[r2SCAN+rVV10] clean, 2×1-reconstructed (001) face of silicon, gain peak (mostly the Si-H stretch of SiH bonded to three Si) in the infrared difference spectrum (after less before, reacting groups only, field normal to the surface, 20 cm-1 line width) of the step SiH3Cl(g) → SiH2Cl* + H* (at the two atoms of one dimer (bare Si and bare Si)), cell covering 2.4 square nanometres (remark: not checked against measurements; this method's intensities are noisy on Si and Ge, and weak ones by twofold or more; the product may have lower forms): increase in infrared intensity per cell (equivalent single line of the same height) = 6.7 km/mol
[r2SCAN] zinc-blende SiGe in F-43m, interstitial W, an ordered alloy, charge 0 (remark: such values missed their lab check; one k-point can split like atoms by about 0.3 eV): Ge 2p binding-energy shift from the defect-free crystal in the initial-state approximation (average of 6 atoms 2.8 Å from the defect center) = 0.02 eV
[ωB97M-V without VV10//ωB97X-D3(BJ)] gaseous SiCl3(OiPr), name: trichloro(isopropoxy)silane (remark: not checked against measurements): mean electronic polarisability at zero frequency = 15.5 Å³
[PBE0-D3(BJ)//ωB97X-D3(BJ)] gas-phase dissociation Ir(allyl)(CO)2 → Ir(allyl)(CO) + CO (remark: not checked against measurements): bond cleavage energy at 0 K = 2.68 eV
[RPBE//rev-vdW-DF2] Ir(211) with adsorbed CCH2CH2CHCCH2CHC (remark: the same calculation in rev-vdW-DF2 missed its lab check): energy of formation from CH4(g) and H2(g) = 8.80 eV
[r2SCAN] α-Al2O3 in R-3c, C on O's site, charge +2, atom: O with 1 C at 1.60 Å and 3 Al at 1.91 to 1.98 Å, 1.6 Å from the defect: ground-state q_Bader(O) = -1.40 e, change in O Bader charge relative to the perfect crystal = 0.27 e
[r2SCAN-D4//PBE0-D3(BJ)] gas-phase reaction BH2N(C(CH3)(NCH3))(CH3) → BH2N(C(CH3)(N))(CH3) + CH3 (remark: not checked against measurements): reaction enthalpy at 298 K = 292.8 kJ mol⁻¹
[optB88-vdW//rev-vdW-DF2] the reaction Ni(acac)* + H* → Ni* + Hacac* on Al/Ni-terminated NiAl(110), Hacac: acetylacetone (enol), acac: acetylacetonate (remark: the same calculation in rev-vdW-DF2 missed its lab check; the saddle is only one stage's, and another may be higher; DFT didn't follow the whole path): activation energy relative to the separately adsorbed reactants = 1.53 eV